First-principles data

crystal & symmetry & system & theory & bulk elastic modulus [GPa] & experiment \\
\hline
orthorhombic ordered Zn0.5Hg0.5S0.25Se0.5Te0.25 & Pmm2, No. 25 & - & PET-OMAD-S (machine-learned potential) & 55 & - \\
Ti2Pt3 & C2/m & - & MACE-MPA-0 (machine-learned potential) & 206 & - \\
orthorhombic W2CSi & Pmn21, No. 31 & - & GGA-PBEsol & 258 & - \\
rhombohedral Ge2Si7C & R3m, No. 160 & - & PET-OMat-S (machine-learned potential) & 86 & - \\
cubic Ni7Au & Fm-3m, No. 225 & - & MACE-MPA-0 (machine-learned potential) & 191 & - \\
CsKTe & F-43m & - & MACE-MPA-0+D3(BJ) (machine-learned potential) & 14 & - \\
tetragonal Li2GaBSe4 & I-4, No. 82 & - & GGA-PBEsol & 46 & - \\
V5WN6 & P-62m & - & r2SCAN meta-GGA & 363 & - \\
rhombohedral Lu2Sc2InN5 & R3m, No. 160 & - & PET-OMat-S (machine-learned potential) & 183 & - \\
trigonal Ga6P2AsSb3 & P3m1, No. 156 & - & GGA-PBEsol & 62 & - \\
tetragonal Ga3BP4 & P-4m2, No. 115 & - & GGA-PBEsol & 100 & - \\
orthorhombic Si2GeP4 & Imma, No. 74 & - & MACE-MPA-0 (machine-learned potential) & 101 & - \\
rhombohedral Ba2FeCd & R3m, No. 160 & - & MACE-MPA-0 (machine-learned potential) & 12 & - \\
tetragonal Cu2AuZn3 & P4/mmm, No. 123 & - & GGA-PBEsol & 138 & - \\
cubic La5AgS8 & F-43m, No. 216 & - & PET-MAD-S 1.6 (machine-learned potential) & 48 & - \\
orthorhombic YZn3Ni2 & Cmmm, No. 65 & - & PET-OMat-S (machine-learned potential) & 105 & - \\
tetragonal RuIr2Cu & P4/mmm, No. 123 & - & GGA-PBEsol & 304 & - \\
tetragonal ordered Mg0.25Cd0.5Hg0.25S & I-42m, No. 121 & - & GGA-PBEsol & 60 & - \\
Ca3S2Te & P-3m1 & - & PET-OMAD-S+D3(BJ) (machine-learned potential) & 57 & - \\
Al5P2Sb2As & P1 & - & GGA-PBEsol & 69 & - \\
trigonal Cs2BiF6 & P-3m1, No. 164 & - & GGA-PBEsol & 21 & - \\
rhombohedral ordered HgS0.75Se0.125Te0.125 & R3m, No. 160 & - & GGA-PBEsol & 56 & - \\
trigonal ordered Mg1.5Zn0.5PtSi & P3m1, No. 156 & - & GGA-PBEsol & 114 & - \\
chalcopyrite CuGaSe2 & - & at 2 GPa & r2SCAN meta-GGA & 79 & CuGaSe2 (chalcopyrite, I-42d) at ambient pressure: bulk modulus 71 GPa \\